First-principles data

Calculations on a (010)-oriented Mg10Ni3O16 surface (space group C2/m) (spin polarization neglected) with r2SCAN yield a specific surface energy of 1.29 J/m^2.
Calculations on Ba2ZrTiS6 (space group Pc) with an optimally tuned hybrid with spin-orbit coupling yield a calculated band-gap energy of 1.43 eV.
With r2SCAN+rVV10, we obtain for CsAsS6 (space group Pmn21) a bulk elastic modulus of 12 GPa.
With r2SCAN, we obtain for NaCu3Ti4O12 (space group Im-3) a bulk elastic modulus of 225 GPa.
Calculations on Cu2Sc2O5 (space group Pna2_1) with r2SCAN+U+rVV10 yield an E_f of -2.53 eV per atom.
With r2SCAN, we obtain for Hf5Ta2N10 (space group C2/m) a calculated min. direct gap of 0.86 eV.
Calculations on Re5Fe2Al3Sb2 (space group I4mm) with r2SCAN yield a calculated band-gap energy of 0.00 eV.
With r2SCAN, we obtain for Sr3Ge2 (space group P4/mbm) a bulk elastic modulus of 33 GPa.
With r2SCAN+rVV10, we obtain for K2CuAlF6 (space group Fm-3m) an E_f of -3.06 eV per atom.
With r2SCAN, we obtain for LiTlBaMgCrO4(AsO4)(PO4) (space group P-3) a calculated band-gap energy of 2.40 eV.
With r2SCAN, we obtain for Rb4Hf2ZrSn2O12 (space group P-3m1) a density of 6.62 g/cc and an energy relative to competing phases of 59 meV per atom.
Calculations on (NH4)4KMgZn6In2F21 (space group P1) with r2SCAN yield a volume of 9.4 Å³ per atom.
With the study of doping limits (r2SCAN+rVV10, against HSE06's band edges), we obtain for Rb3BiSe3 (space group R3m) an n-type Fermi-level limit below E_C of 0.20 eV.
With r2SCAN+rVV10, we obtain for Sr3As4Te4 (space group Pmn2_1) a volume of 32.2 Å³ per atom.
With r2SCAN, we obtain for a (0001)-oriented AgIrO2 surface (space group R-3m) (remark: may be polar) a specific surface energy of 0.67 J/m^2.
Calculations on NaSc6RhI12 (space group R-3) with HSE06 yield a calculated band-gap energy of 0.77 eV.